Simulation summary

alpha-quartz SiO2 (space group P3221), Hf on Si's site next to Hf on Si's site, charge +1, spin 1/2, about C1 symmetry, nucleus: Hf with 4 O at 1.90 to 2.08 Å, part of the defect, 2.08 Å from the atom with the most spin
functional: PBEsol on HSE06 geometries
net unpaired spin inside the atomic Voronoi polyhedron: -0.004 electrons

CdTe (space group F-43m), in uniaxial strain normal to (100), lateral lattice held
functional: r2SCAN
remark: past the first instability in r2SCAN
lowest phonon frequency at 27% tensile strain (small-supercell wavevectors, translational modes excluded, negative if imaginary): -0.60 THz
lowest phonon frequency at 30% tensile strain (small-supercell wavevectors, translational modes excluded, negative if imaginary): -1.29 THz
lowest phonon frequency at 33% tensile strain (small-supercell wavevectors, translational modes excluded, negative if imaginary): -1.73 THz
lowest phonon frequency at 39% tensile strain (small-supercell wavevectors, translational modes excluded, negative if imaginary): -2.34 THz

non-crystalline In-Zn oxide of metal composition In:Zn = 1:2, Zn atom (bonded to 4 O; 3.46 Å from the defect) at interstitial H (charge -1; as a hydroxyl; nearest metals Zn at 2.2 Å, Zn at 2.5 Å, Zn at 2.6 Å, In at 2.8 Å and In at 2.9 Å)
functional: HSE06 on r²SCAN geometries
remark: such values missed their lab check; a learned potential made the glass; it may ionize in a larger cell; metals trap two of the electrons, and in HSE06 such forms are almost never as stable as charge +1
C_Q(⁶⁷Zn): -29.1 MHz

gaseous Y(OH)(OEt)2, name: diethoxo(hydroxo)yttrium
functional: ωB97M-V//ωB97X-D3(BJ)
proportion of Y 5s character in the extra electron's orbital in the optimised anion structure: 45 %
proportion of Y 4d character in the extra electron's orbital in the optimised anion structure: 17 %
fraction of the excess-electron orbital not spanned by the occupied free-atom shells at the anion equilibrium geometry: 35 %
r.m.s. radius of the attached electron's orbital in the geometry-optimised anion: 2.9 Å

bare, unpassivated (101) surface of the anatase polymorph of TiO2, Cl atom (bonded to Ta; 2.4 Å above the adsorbate-free surface's top heavy atom; one of 2 alike) of intact adsorbed TaCl5, coverage 0.86 per nm²
functional: r²SCAN ΔSCF on r²SCAN+rVV10 geometries
remark: its lab check passed, but had no case like this
BE(Cl 2p3/2) relative to E_vac of the surface prior to adsorption (single-line experimental calibration): 204.21 eV

amorphous HfO2 bearing 6.7 OH groups per square nanometer, O atom (bonded to C, and to Hf of the surface; accepting an H bond from O) of intact adsorbed HCHO, coverage 0.84 per nm²
functional: r²SCAN on r²SCAN+rVV10 geometries
remark: one small patch, and a learned potential made the glass; at best metastable, as a reacted form is lower; a bond of the surface opens
ground-state q_Bader(O): -1.25 e
final-state Bader charge of O, including the core-hole charge: -0.72 e
extra electrons in the adsorbate's Bader volumes with the core hole relative to the ground state (overestimate of charge transfer): 0.31

gaseous Te(NH2), name: amidotellurium
functional: binary-encounter-Bethe (BEB) theory on G0W0 levels//ωB97X-D3(BJ)
remark: not checked against measurements
total ionisation cross section σ_ion for 10 eV electrons: 0.830 Å²
total ionisation cross section σ_ion for 12 eV electrons: 1.81 Å²
total ionisation cross section σ_ion for 15 eV electrons: 3.24 Å²
total ionisation cross section σ_ion for 20 eV electrons: 5.11 Å²
total ionisation cross section σ_ion for 30 eV electrons: 7.37 Å²
total ionisation cross section σ_ion for 50 eV electrons: 8.66 Å²

Ga-doped antipolar orthorhombic Pbca Hf0.25Zr0.75O2 with 6.25% Ga on the cation sites and 1.56% charge-compensating O vacancies on the O sites, stress-free, one quasi-random Zr23Hf7Ga2O63 cell
functional: r²SCAN+rVV10
effective number of nearest neighbors of Ga: 5.0
d_mean(Ga), bond length: 1.985 Å
effective number of nearest neighbors of Zr: 6.7
d_mean(Zr), bond length: 2.144 Å
effective number of nearest neighbors of Hf: 6.8
d_mean(Hf), bond length: 2.132 Å

tellurium-doped 2H-MoS2 (P63/mmc) at a doping level of 7.7×10²⁰ atoms/cm³ (2.08% S-site substitution), bulk layered crystal, periodic array of neutral dopants, at the undoped r2SCAN+rVV10 lattice, no spin-orbit coupling
functional: HSE06 on r²SCAN+rVV10 geometries
remark: not checked against measurements
E_K − Ec in the undoped host: 0.001 eV
doping-induced change in the K conduction-valley energy relative to the CBM: 0.060 eV

ferroelectric LiTaO3 (space group R3c), Au on Li's site, in the growth that favours it most, with chemical potentials relative to the elements of 0 eV for Au and -3.31 eV for Li
functional: r²SCAN with HSE06 band edges
remark: not checked against measurements
defect formation energy ΔHD,q (q = +3, EF = EV): -3.90 eV
defect formation energy ΔHD,q (q = +2, EF = EV): -1.89 eV
defect formation energy ΔHD,q (q = +1, EF = EV): 0.45 eV
defect formation energy ΔHD,q (q = 0, EF = EV): 2.61 eV
defect formation enthalpy with the Fermi energy at midgap: 2.61 eV

extra H atom at an interstitial site near the amorphous Al2O3/amorphous SiO2 interface, 3.0 Å into the amorphous Al2O3 from interface 1, bonded to 1 O at charge +1, bonded to 2 Al at charge -1
functional: HSE06
remark: one site in one model; the H stays a proton, with its electrons on the stack's own atoms; this method missed its lab check
Fermi contact coupling of 27Al at the atom carrying the most spin, charge state 0: 493.5 MHz

interstitial H near the interface of HfO2/SiO2 on Si(001), 1.3 Å into the amorphous HfO2 from interface 3, the second interface of SiO2 with HfO2, bonded to 1 O at charge +1, bonded to 2 Hf at charge -1
functional: HSE06
remark: one site in one model; includes a wider rearrangement of the stack; not converged with the cell's size; this method missed its lab check; includes rebonding
mass-weighted structural difference between the equilibrium geometries in charge states +1 and -1: 17.3 amu^½ Å

silicon-rich hydrogenated amorphous silicon nitride (SiN:H) with 13% H (modelled as Si52N56H16), reaction Si-Si + H2 → Si-H + H-Si of one molecule with one Si-Si bond, at one 2.6 Å bond picked for a low transition state, with the attacked Si bonded to 2 N and 2 Si, and the leaving Si to 1 N and 3 Si at angles of 109°, 112° and 126° to the bond, at the transition state
functional: r²SCAN+rVV10
remark: the glass is a bond-switching model; other bonds change too
imaginary wavenumber ν̃‡ with the spectator glass atoms fixed: 1147 cm⁻¹
d(Si_attacked–Si_leaving): 2.92 Å
Si···H separation of the attacked centre and the guest molecule's attacking atom: 1.72 Å
r(attacking H···transferred H): 1.04 Å
distance between the leaving-group silicon and the transferring hydrogen: 1.94 Å

In–O bond cleavage in InCl2(H2O)-OIn(OH)2(H2O) (a cluster model of In2O3) by OH⁻ in aqueous solution, 3 further explicit waters, etchant at 1 mol/L, hydrolysis
functional: ωB97M-V/SMD//B3LYP-D4
remark: this method missed its lab check; the metal has fewer neighbors than in many solids, so may react far more easily than its film; the metal may hold too few waters; ωB97M-V's barriers on metals are below measured ones; forms with a further bridge, which can be much lower, were left out
contribution of the gas-phase electronic energy to Δ‡G at T = 25 °C: 43.3 kJ/mol
implicit-solvent correction to the activation free energy at 25 °C: -8.3 kJ/mol
ΔZPVE term in ΔG‡ (25 °C): -4.8 kJ/mol
ΔH‡_thermal (25 °C, excl. ZPE): 0.0 kJ/mol
entropic barrier −TΔS‡ at 25 °C: -1.4 kJ/mol

adlayer of atomic Rh on Rh(100), 1.16 nm² cell
functional: rev-vdW-DF2
remark: lies above a mixture of thinner and denser layers in rev-vdW-DF2
Φ(θ = 3.4 nm⁻²): 5.07 eV
average net Bader charge on each adsorbate at 3.4 nm^-2: -0.06 e
Φ(θ = 5.2 nm⁻²): 5.02 eV
average net Bader charge on each adsorbate at 5.2 nm^-2: -0.05 e
Φ(θ = 6.9 nm⁻²): 5.12 eV
average net Bader charge on each adsorbate at 6.9 nm^-2: -0.05 e

Ta2N (space group P-3m1, no. 164), random distribution of Ru on the Ta sublattice, 3.0 per 100 lattice sites, or 5% of the Ta sites
functional: PBEsol
typical nearest-neighbour Ru–Ru separation: 3.56 Å
typical nearest-neighbor distance from Ru to N: 2.32 Å
typical nearest-neighbor distance from Ru to Ta: 2.57 Å
typical nearest-neighbour N–N separation: 3.02 Å
typical nearest-neighbor distance from N to Ta: 2.15 Å
typical nearest-neighbour Ta–Ta separation: 2.94 Å

reaction Ru(CH2CHCH2)2(cod)* → Ru(CH2CHCH2)2* + cod* on Ru(0001) precovered with 1.9 CH2CHCH2 per nm², 1.59 nm² cell, cod: 1,5-cyclooctadiene
functional: r²SCAN+rVV10//rev-vdW-DF2
remark: the same calculation in rev-vdW-DF2 missed its lab check on clean surfaces' barriers; DFT didn't follow the whole path; the saddle is mainly another motion than the bond's breaking
ETS − EIS, with the adsorbed reactant as initial state: 1.83 eV
ETS − E(gas-phase reactant): 0.22 eV

2.7 nm⁻² HCl adsorbed on β-Si3N4(0001) with 6.0 nm⁻² OH and 6.0 nm⁻² NH, 1.50 nm² cell
functional: r²SCAN+rVV10
remark: a rebuilt layer, which a real surface needn't reach; the starting surface has a lower form
⟨q_Bader⟩, added H, CN_N = 1: 0.47 e
average H-N distance for added H with 1 bonded N neighbors: 1.030 Å

Ta2Si (space group I4/mcm)
functional: r2SCAN
remark: not checked against measurements
bulk ballistic G/A along [100] (T = 300 K): 0.412 ×10¹⁵ S/m²

a single O adatom on Ag(110)
functional: transition-state theory on r²SCAN+rVV10
remark: this method missed its lab check on barriers
adatom hop rate per path along the easy diffusion direction at 25 °C: 7.2e+09 s⁻¹
adatom hop rate per path along the easy diffusion direction at 100 °C: 2.3e+10 s⁻¹
adatom hop rate per path along the easy diffusion direction at 250 °C: 8.5e+10 s⁻¹

gaseous NiCl2(NH3), name: amminedichloronickel
functional: G0W0@ωB97X-D3(BJ)//ωB97X-D3(BJ)
remark: not checked against measurements
EB of occupied level 19 (numbered from the HOMO, degenerate levels grouped): 14.8 eV
EB of occupied level 20 (numbered from the HOMO, degenerate levels grouped): 15.6 eV
EB of occupied level 21 (numbered from the HOMO, degenerate levels grouped): 18.9 eV
EB of occupied level 22 (numbered from the HOMO, degenerate levels grouped): 23.8 eV
EB of occupied level 23 (numbered from the HOMO, degenerate levels grouped): 24.1 eV
EB of occupied level 24 (numbered from the HOMO, degenerate levels grouped): 30.0 eV

transition state of the gas-phase oxidative addition Ru(Me-amd)2(CO) + SiH2Cl2 → Ru(Me-amd)2(SiH2Cl)Cl(CO), singlet path; Me-amd: N,N'-dimethylacetamidinate
functional: ωB97X-D3(BJ)
length of the breaking Si–Cl bond: 2.18 Å
order of the breaking silicon-chlorine bond from Mayer analysis: 0.81
length of the forming Ru–Si bond: 2.60 Å
Mayer bond index for the forming Ru-Si bond: 0.49
length of the forming Ru–Cl bond: 2.45 Å
Mayer bond index for the forming Ru-Cl bond: 0.51

amorphous In-Ga-Zn-O (In:Ga:Zn = 1:1:2), O atom (bonded to 1 In, 1 Ga and 1 Zn; 3.85 Å from the defect) at interstitial H (charge -1; as a hydroxyl; nearest metals Ga at 2.3 Å, Zn at 2.4 Å, In at 3.0 Å, Ga at 3.1 Å and In at 3.1 Å)
functional: r2SCAN
remark: not checked against measurements; a learned potential made the glass; it may ionize in a larger cell; metals trap two of the electrons, and in HSE06 such forms are almost never as stable as charge +1; without the cell's charged background, about 0.2 eV higher per unit of positive charge; with the core hole its sign may differ
initial-state contribution to the O 1s binding energy shift from the average over O atoms in the defect-free film: -0.55 eV
O 1s binding energy shift without final-state effects, relative to the same atom in the absence of the defect: -0.22 eV

Si on Ga's site with added H near the interface of Si3N4 on the polar faces of GaN, 3.3 Å into the GaN from interface 1, the Ga face, (0001), of GaN against Si3N4
functional: HSE06
remark: one site in one model; not checked against measurements
binding energy (positive if bound) relative to interstitial H 4.9 Å into the GaN, Fermi level at the CBM of GaN: 0.75 eV

alpha-Al2O3 (space group R-3c, no. 167), La_Al–C_Al center, charge -2, C1 symmetry, local vibrational mode: the highest of 2
functional: r2SCAN
remark: its lab check passed, but had no case like this
harm. freq.: 1056 cm⁻¹
harmonic vibrational wavenumber after ¹²C → ¹³C isotopic substitution of the defect's C: 1035 cm⁻¹
harmonic vibrational frequency with ¹⁸O substituted for ¹⁶O at an O site 1.41 Å from the defect C atom: 1037 cm⁻¹

decomposition of MoOCl4* to MoCl4* + O* over silicon-terminated tetragonal MoSi2(112) with preadsorbed hydrogen (7.3 atoms/nm²), 1.24 nm² cell
functional: harmonic transition-state theory on RPBE//rev-vdW-DF2
remark: the barrier may be too high, as the path starts above the reactants' lowest state; the surface itself rearranges; the layer rearranges into a higher form than its reference, and a lower one may exist; any barrier to entering the layer is left out; may be too fast, as any rise to the separated fragments isn't counted
log10 of the reactive sticking coefficient at 300 °C, neglecting site blocking by the layer: -13.9

zircon-type HfSiO4, point defect Mn_Hf, charge +2, spin 5/2, about Cs symmetry, nucleus: Si with 4 O at 1.60 to 1.66 Å, 2.64 Å from the atom with the most spin
functional: HSE06
remark: the isotropic part lacks core polarization
isotropic HFCC of ²⁹Si: -3.82 MHz
A_dip(²⁹Si) (A∥ = A_iso + 2A_dip): -0.69 MHz

TaF5 adsorbed on Si-terminated TaSi2(10-12) precovered with 11.8 Si per nm², 1.53 nm² cell
functional: RPBE//rev-vdW-DF2
remark: the same calculation in rev-vdW-DF2 missed its lab check on clean surfaces
energy of adsorption (negative = exothermic): -0.22 eV
change in adsorbate binding energy from the clean surface (positive = weakened, negative = strengthened): -0.28 eV

4H-SiC (space group P6_3mc, no. 186), Sc_Si–C_Si center, 4H polytype, charge 0, spin 1/2, on the hexagonal site of Si and the quasi-cubic site of Si, about Cs symmetry, nucleus: Si with 4 C at 1.84 to 1.88 Å, 1.86 Å from the atom with the most spin, mean of 2 alike
functional: HSE06
remark: the isotropic part lacks core polarization
isotropic HFCC of ²⁹Si: 29.2 MHz
A_dip(²⁹Si) (A∥ = A_iso + 2A_dip): 0.69 MHz

adsorbed SiH4 on Mo(321) with preadsorbed Si at 5.4 atoms/nm², 1.11 nm² cell
functional: r²SCAN+rVV10//rev-vdW-DF2
remark: the same calculation in rev-vdW-DF2 missed its lab check on clean surfaces; an adsorbed state may be short-lived; it may split as it lands
energy of adsorption (negative = exothermic): -1.76 eV

wurtzite Al0.67Sc0.33N(0001) film sandwiched between Ti-terminated TiN(111) electrodes under short-circuit conditions, 8 cation planes thick, ordered alloy with zigzag chains of the rarer cation, rock-salt TiN strained to fit the film, abrupt single-domain model, with Mo in place of the metal of the electrode's first plane at its top interface, polarized toward the top interface
functional: PBEsol on r²SCAN+rVV10 geometries
remark: not checked against measurements; the electrode is strained by up to 5.6%
electric field in the film perpendicular to the interfaces (positive in the polarisation direction): 5.1 MV/cm

Ir(acac)(CO)2 adsorbed on Ir(111) precovered with 15.5 Zn per nm², 1.61 nm² cell, acac: acetylacetonate
functional: RPBE//rev-vdW-DF2
remark: the same calculation in rev-vdW-DF2 missed its lab check on clean surfaces
energy of adsorption (negative = exothermic): 0.42 eV